Simulation summary

With DFT-PBEsol, we obtain for Mn₃GeC (I4/mcm, No. 140) (remark: doubtful) a near-Fermi-level density of states (DOS, window half-width ≈ 0.4 eV) of 0.657 states/eV per atom, a spin polarization around the Fermi energy of -0.90 % and a largest on-site spin moment of 1.711 Bohr magnetons.